Simulation summary

formula  symmetry  case  functional  remark  result
zinc-blende SnGe  -  -  AM05  -  ν (Hill average) 0.246; Vickers hardness (empirical model) 4.691 GPa; longitudinal sound speed in the polycrystalline material 4.098 km/s; S-wave velocity of the polycrystalline material 2.379 km/s; elastic-constant Debye temperature TD 256.0 K
NiAuIn  Imma  -  DFT (LDA)  doubtful: it includes the strain energy of another functional's geometry  formation energy from the elements -0.1 eV/atom
beta-acetonitrile (C2H3N)  -  -  HSE06+D3  -  theoretical band gap 8.2 eV
CaHF  F-43m  -  WC  -  threshold energy for strong absorption (10 per micrometer) 4.927 eV; power reflection coefficient at 589 nm 7.679 %; refractive index n (λ = 589 nm) 1.767; Im(ñ) at 589 nm 0.000; refractive index n (λ = 193 nm) 2.117; Im(ñ) at 193 nm 0.554
Zr3TiO8  Pmm2  -  DFT (r2SCAN)  doubtful  electron effective mass m* 2.68 m0
Cu3Ga2Sb  P4/mmm  -  LAK  -  electronic density of states near the Fermi level (within about 0.2 eV) 0.361 states/eV per atom
Tl2Ni3Se4  Fmmm  +3.6% shear strain between [010] and [100]  hybrid DFT (HSE06)  -  mean nearest-neighbour distance 2.568 Å; shortest center-to-vertex distance in the Tl coordination polyhedron 3.437 Å; maximum first-shell Tl–neighbour separation r_max 3.876 Å
TcPdO4  P21/c  +1.5% biaxial strain in the (001) plane  DFT (LDA)  -  electronic density of states near the Fermi level (within about 0.4 eV) 0.556 states/eV per atom